clean InP(110), band of the symmetric Hf-Cl stretch of Cl bonded to Hf and In (mixed with the Hf-P stretch of P bonded to Hf and three In; one mode per cell) at the reacting site after the step HfCl4 → HfCl3* + Cl*, 1.5 nm² surface cell / r2SCAN+rVV10 (remark: noisy force constants; the product may have lower forms) / Cartesian force constant between the bond's two atoms (along the bond): 13.2 eV/Å² / share of the named motion in the band: 67 %
OH-terminated amorphous InGaZnO₄ (6.9 OH nm⁻²), band of the Ga-O stretch of OH bonded to Ga (the higher in wavenumber of 2 such; one mode per cell) at the reacting site before the step O-H* + O-AlMe2* → (O)2AlMe* + CH4 (earlier: AlMe3 monomer binds at O-H and loses Me as CH4), 1.2 nm² surface cell / r2SCAN+rVV10 (remark: one small patch, and a learned potential made the glass; noisy force constants) / Cartesian force constant between the bond's two atoms (along the bond): 19.5 eV/Å² / share of the named motion in the band: 77 %